Simulation summary

According to transition-state theory on r2SCAN+rVV10, the reaction N-H* + Ru(EtCp)2 → N-Ru(EtCp)* + EtCpH (Ru(EtCp)2 = bis(ethylcyclopentadienyl)ruthenium) at a full inhibitor layer of CF3COOH (bound by CF3COOH + NH2* → C2O2F3* + NH3; 3.4 per nm²), less one molecule per cell, on amorphous Si3N4 with 4.3 NH2 and 4.3 NH per 100 Å² of surface (1.16 nm² cell, gas at 10 Pa) (remark: not checked against measurements; its edge-sharing tetrahedra may be unusually reactive; one patch of a glass that a learned potential made; the slab has a lower form; with estimated vibrations) has an Arrhenius activation energy at 250 °C, relative to the adsorbed state of 2.87 eV, a log10 of the frequency factor for reaction of the adsorbed molecule in s⁻¹ at 250 °C of 12.9, a log k (base 10, k in s⁻¹) for the surface reaction from the adsorbed state at 250 °C of -14.7, a log10 of the reverse rate constant in s⁻¹ at 250 °C of 7.7, an Ea,des of the gaseous product at 250 °C (Arrhenius) of 0.93 eV and a log10(ν_des / s⁻¹) of the gaseous product at 250 °C of 18.4.
According to transition-state theory on r2SCAN+rVV10, the reaction MoOF4 → MoOF3* + F* at a full inhibitor layer of acetic acid (bound by AcOH → C2H3O2* + ½ H2; 5.6 per nm²), less one molecule per cell, on clean TiN(100) surface (1.78 nm² cell, gas at 10 Pa) (remark: not checked against measurements; with estimated vibrations) has an Arrhenius activation energy at 400 °C, relative to the adsorbed state of 0.60 eV, a log10 of the frequency factor for reaction of the adsorbed molecule in s⁻¹ at 400 °C of 13.2, a log k (base 10, k in s⁻¹) for the surface reaction from the adsorbed state at 400 °C of 8.7, a log10 of the reverse rate constant in s⁻¹ at 400 °C of 12.0 and a log10 of forward reaction events per site per second at 400 °C, disregarding the reverse reaction of 4.2.
According to transition-state theory on rev-vdW-DF2//r2SCAN+rVV10, the reaction C4H10O3P* + H2 → BuPO3H2 + H* at a full inhibitor layer of butylphosphonic acid (bound by BuPO3H2 + OH* → PC4H10O3* + H2O; 5.4 per nm²) on amorphous Al2O3 surface bearing 7.2 OH groups per nm² (1.11 nm² cell, gas at 10 Pa) (remark: r2SCAN+rVV10 missed its lab check on layers' densities and losses; a higher saddle may lie on the way; one patch of a glass that a learned potential made; the reference surface relaxed to a lower form; the slab has a lower form) has an Arrhenius activation energy at 250 °C, relative to the adsorbed state of 1.81 eV, a log k (base 10, k in s⁻¹) for the surface reaction from the adsorbed state at 250 °C of -7.0, a log10 of the reverse rate constant in s⁻¹ at 250 °C of 11.1 and a log10 of the reactive sticking probability at 250 °C of -19.8.
At the transition-state theory on optB88-vdW//r2SCAN+rVV10 level, the reaction [C4H9O3P]H* + Hf(NEtMe)4 → [C4H9O3P]Hf(NEtMe)3* + HNEtMe (Hf(NEtMe)4 = tetrakis(ethylmethylamido)hafnium) at a full inhibitor layer of butylphosphonic acid (bound by BuPO3H2 + OH* → PC4H10O3* + H2O; 3.4 per nm²) on amorphous SiO2 with 4.1 OH per nm² (1.45 nm² cell, gas at 10 Pa) (remark: not checked against measurements; from a constrained structure, not a true saddle; one patch of a glass that a learned potential made; the slab has a lower form; the top may be a constrained point on the way into the layer; with estimated vibrations) shows an Arrhenius activation energy at 250 °C, relative to the adsorbed state of 0.79 eV, a log k (base 10, k in s⁻¹) for the surface reaction from the adsorbed state at 250 °C of 1.5 and a log10 of the reactive sticking probability at 250 °C of -6.8.
At the transition-state theory on ωB97M-V//r2SCAN+rVV10 level, the reaction O-H* + MoO2Cl2 → O-MoO2Cl* + HCl at a full inhibitor layer of trimethoxy(propyl)silane (bound by Si(nPr)(OMe)3 + H* → SiC5H13O2* + CH4O; 2.3 per nm²), less one molecule per cell, on hydroxylated monoclinic ZrO2(-111), with 4.5 bridging OH per nm² (1.33 nm² cell, gas at 10 Pa) (remark: not checked against measurements; an unconfirmed saddle; with estimated vibrations) shows an Arrhenius activation energy at 400 °C, relative to the adsorbed state of 0.79 eV, a log k (base 10, k in s⁻¹) for the surface reaction from the adsorbed state at 400 °C of 7.3, a log10 of the reverse rate constant in s⁻¹ at 400 °C of 8.1 and a log10 of the reactive sticking probability at 400 °C of 0.0.
At the transition-state theory on rev-vdW-DF2//r2SCAN+rVV10 level, the reaction Mo(cht)(CO)3 → C10H7MoO3* + H* (by C-H scission; Mo(cht)(CO)3 = tricarbonyl(cycloheptatriene)molybdenum) at a full inhibitor layer of trimethoxy(propyl)silane (bound by Si(nPr)(OMe)3 → SiC5H13O2* + CH2O* + ½ H2; 2.0 per nm²), less one molecule per cell, on bare tungsten(110) (1.48 nm² cell, gas at 10 Pa) (remark: not checked against measurements; the reference layer relaxed to a lower form; with estimated vibrations) shows an Arrhenius activation energy at 250 °C, relative to the adsorbed state of 1.28 eV, a log k (base 10, k in s⁻¹) for the surface reaction from the adsorbed state at 250 °C of 0.8, a log10 of the reverse rate constant in s⁻¹ at 250 °C of 5.7 and a log10 of the reactive sticking probability at 250 °C of 0.0.
At the transition-state theory on r2SCAN+rVV10 level, the reaction O-H* + RuO4 → O-RuO3(OH)* on hydroxylated wurtzite ZnO(0001), with 5.6 bridging OH per nm² (1.08 nm² cell, gas at 10 Pa) (remark: this method missed its lab check on sticking probabilities; a higher saddle may lie on the way; includes a rearrangement of the surface; the path was followed in a higher electronic state; the polar slab has an unscreened field) shows an Arrhenius activation energy at 250 °C, relative to the adsorbed state of 0.13 eV, a log10 of the frequency factor for reaction of the adsorbed molecule in s⁻¹ at 250 °C of 12.8, a log k (base 10, k in s⁻¹) for the surface reaction from the adsorbed state at 250 °C of 11.5 and a log10 of forward reaction events per site per second at 250 °C, disregarding the reverse reaction of 4.3.
At the transition-state theory on r2SCAN+rVV10 level, the reaction O-H* + Hf(NMe2)4 → O-Hf(NMe2)3* + HNMe2 (Hf(NMe2)4 = tetrakis(dimethylamido)hafnium) at a full inhibitor layer of trichloro(propyl)silane (bound by Si(nPr)Cl3 + H* → SiC3H7Cl2* + HCl; 2.5 per nm²) on amorphous HfO2 with 6.7 OH per nm² (1.19 nm² cell, gas at 10 Pa) (remark: not checked against measurements; a higher saddle may lie on the way; a surface atom is drawn up, over an unknown barrier; an unconfirmed saddle; one patch of a glass that a learned potential made; with estimated vibrations) shows an Arrhenius activation energy at 250 °C, relative to the adsorbed state of 1.88 eV, a log10 of the frequency factor for reaction of the adsorbed molecule in s⁻¹ at 250 °C of 8.6, a log k (base 10, k in s⁻¹) for the surface reaction from the adsorbed state at 250 °C of -9.5 and a log10 of the reactive sticking probability at 250 °C of -21.0.
According to transition-state theory on HSE06-D3(BJ)//r2SCAN+rVV10, the reaction O-H* + HfCl4 → O-HfCl3* + HCl at a full inhibitor layer of butanethiol (bound by BuSH + OH* → C4H9S* + H2O; 5.6 per nm²), less one molecule per cell, on Cu native-oxide surrogate, Cu2O(100) with 5.6 bridging OH per square nanometer (1.43 nm² cell, gas at 10 Pa) (remark: not checked against measurements; with estimated vibrations) has an Arrhenius activation energy at 250 °C, relative to the adsorbed state of 0.75 eV, a log k (base 10, k in s⁻¹) for the surface reaction from the adsorbed state at 250 °C of 4.9, a log10 of the reverse rate constant in s⁻¹ at 250 °C of 12.1 and a log10 of the reactive sticking probability at 250 °C of -7.9.
According to transition-state theory on optB88-vdW//r2SCAN+rVV10, the reaction MoO2(acac)2 → C10H13MoO6* + H* (by C-H scission; MoO2(acac)2 = bis(acetylacetonato)dioxomolybdenum) at a full inhibitor layer of bis(dimethylamino)dimethylsilane (bound by SiMe2(NMe2)2 → SiC6H17N2* + ½ H2; 2.0 per nm²), less one molecule per cell, on bare molybdenum(110) (1.54 nm² cell, gas at 10 Pa) (remark: not checked against measurements; with estimated vibrations) has an Arrhenius activation energy at 250 °C, relative to the adsorbed state of 0.78 eV, a log k (base 10, k in s⁻¹) for the surface reaction from the adsorbed state at 250 °C of 5.6, a log10 of the reverse rate constant in s⁻¹ at 250 °C of 4.8 and a log10 of the reactive sticking probability at 250 °C of 0.0.
At the transition-state theory on rev-vdW-DF2//r2SCAN+rVV10 level, the reaction [C5H5N]* + Ru(PhEt)(Et-chd) → [C5H5N]Ru(PhEt)* + Et-chd (Ru(PhEt)(Et-chd) = (1-ethyl-1,4-cyclohexadiene)(ethylbenzene)ruthenium) at a full inhibitor layer of pyridine (bound by pyridine → pyridine*; 2.5 per nm²) on bare ruthenium(0001) (1.57 nm² cell, gas at 10 Pa) (remark: not checked against measurements; from a constrained structure, not a true saddle; with estimated vibrations) shows an Arrhenius activation energy at 250 °C, relative to the adsorbed state of 2.06 eV, a log k (base 10, k in s⁻¹) for the surface reaction from the adsorbed state at 250 °C of -4.8 and a log10 of the reactive sticking probability at 250 °C of -16.2.
According to transition-state theory on HSE06-D3(BJ)//r2SCAN+rVV10, the reaction O-H* + HfCl4 → O-HfCl3* + HCl at a full inhibitor layer of butanethiol (bound by BuSH + OH* → C4H9S* + H2O; 4.1 per nm²), less one molecule per cell, on amorphous MoO3 with an OH density of 4.1 nm⁻², as a model of native Mo oxide (1.46 nm² cell, gas at 10 Pa) (remark: not checked against measurements; from a constrained structure, not a true saddle; one patch of a glass that a learned potential made; the products lie above the transition state; with estimated vibrations) has an Arrhenius activation energy at 250 °C, relative to the adsorbed state of 0.60 eV, a log k (base 10, k in s⁻¹) for the surface reaction from the adsorbed state at 250 °C of 7.4 and a log10 of the reactive sticking probability at 250 °C of -0.1.
According to transition-state theory on rev-vdW-DF2//r2SCAN+rVV10, the reaction CoCp2 → C10H9Co* + H* (by C-H scission; CoCp2 = bis(cyclopentadienyl)cobalt) at a full inhibitor layer of aniline (bound by aniline → C6H6N* + ½ H2; 5.4 per nm²), less one molecule per cell, on bare Cu(111) (1.48 nm² cell, gas at 10 Pa) (remark: not checked against measurements; a higher saddle may lie on the way; an unconfirmed saddle; with estimated vibrations) has an Arrhenius activation energy at 250 °C, relative to the adsorbed state of 3.67 eV, a log k (base 10, k in s⁻¹) for the surface reaction from the adsorbed state at 250 °C of -24.1, a log10 of the reverse rate constant in s⁻¹ at 250 °C of 9.1 and a log10 of the reactive sticking probability at 250 °C of -34.3.
According to transition-state theory on r2SCAN+rVV10, the reaction O-H* + Ru(tmm)(CO)3 → O-Ru(CO)3(tmm·H)* (Ru(tmm)(CO)3 = tricarbonyl(trimethylenemethane)ruthenium) at a full inhibitor layer of butanethiol (bound by BuSH + OH* → C4H9S* + H2O; 3.1 per nm²), less one molecule per cell, on amorphous Ta2O5 surface bearing 4.7 OH groups per nm² (1.27 nm² cell, gas at 10 Pa) (remark: not checked against measurements; an unconfirmed saddle; one patch of a glass that a learned potential made; the slab has a lower form; with estimated vibrations) has an Arrhenius activation energy at 250 °C, relative to the adsorbed state of 0.84 eV, a log10 of the frequency factor for reaction of the adsorbed molecule in s⁻¹ at 250 °C of 12.4, a log k (base 10, k in s⁻¹) for the surface reaction from the adsorbed state at 250 °C of 4.3, a log10 of the reverse rate constant in s⁻¹ at 250 °C of 5.3 and a log10 of forward reaction events per site per second at 250 °C, disregarding the reverse reaction of -0.8.
At the transition-state theory on ωB97M-V//r2SCAN+rVV10 level, the reaction [C5H7O2]* + Ru(tmm)(CO)3 → [C5H7O2]Ru(tmm)(CO)2* + CO (Ru(tmm)(CO)3 = tricarbonyl(trimethylenemethane)ruthenium) at a full inhibitor layer of acetylacetone (enol) (bound by Hacac + OH* → C5H7O2* + H2O; 2.0 per nm²) on amorphous TiO2 surface bearing 4.1 OH groups per nm² (1.46 nm² cell, gas at 10 Pa) (remark: not checked against measurements; one patch of a glass that a learned potential made; with estimated vibrations) shows an Arrhenius activation energy at 250 °C, relative to the adsorbed state of 1.65 eV, a log k (base 10, k in s⁻¹) for the surface reaction from the adsorbed state at 250 °C of -3.1, a log10 of the reverse rate constant in s⁻¹ at 250 °C of 9.0, an Ea,des of the gaseous product at 250 °C (Arrhenius) of 0.20 eV, a log10 of the first-order rate constant for desorption of the gaseous product in s⁻¹ at 250 °C of 10.6 and a log10 of the reactive sticking probability at 250 °C of -13.3.